- MgGa2Cl6 in C2/c: r2SCAN+rVV10 average Mg Bader charge 1.73 e, average Ga Bader charge 1.13 e, average Cl Bader charge -0.67 e
- tetragonal ScPd₁₄In in P4/mmm: r2SCAN average Sc Bader charge 1.67 e, average Pd Bader charge -0.18 e, average In Bader charge 0.88 e
- K2PdBr2Cl4 in I4/mmm: r2SCAN+rVV10 average K Bader charge 0.88 e, average Pd Bader charge 0.92 e, average Br Bader charge -0.37 e, average Cl Bader charge -0.48 e
- Gd3CoAl3Ge2 in P-62m: r2SCAN average Gd Bader charge 1.39 e, average Co Bader charge -2.10 e, average Al Bader charge 0.67 e, average Ge Bader charge -2.04 e
- Yb2PtGe6 in Amm2: r2SCAN average Yb Bader charge 1.45 e, average Pt Bader charge -1.29 e, average Ge Bader charge -0.27 e
- Cu2Si in Cm: r2SCAN average Cu Bader charge -0.03 e, average Si Bader charge 0.06 e
- CuAu6Sn in P4/mmm: r2SCAN average Cu Bader charge 0.42 e, average Au Bader charge -0.21 e, average Sn Bader charge 0.82 e
- Na3(SeO4)F in P-43m: r2SCAN average Na Bader charge 0.90 e, average Se Bader charge 2.95 e, average O Bader charge -1.19 e, average F Bader charge -0.88 e
- Zr2Rh2Cu2InAl in P-4m2: r2SCAN average Zr Bader charge 1.60 e, average Rh Bader charge -1.73 e, average Cu Bader charge -0.60 e, average In Bader charge 0.10 e, average Al Bader charge 1.35 e
- Ba2PdAuBi2 in P-6m2: r2SCAN+rVV10 average Ba Bader charge 1.33 e, average Pd Bader charge -0.73 e, average Au Bader charge -0.82 e, average Bi Bader charge -0.55 e
- tetragonal Mg₃HfRh₄ in P4/mmm: r2SCAN average Mg Bader charge 1.59 e, average Hf Bader charge 1.63 e, average Rh Bader charge -1.60 e
- hexagonal SrTaGe₃ in P6₃/mmc: r2SCAN average Sr Bader charge 1.38 e, average Ta Bader charge 0.92 e, average Ge Bader charge -0.77 e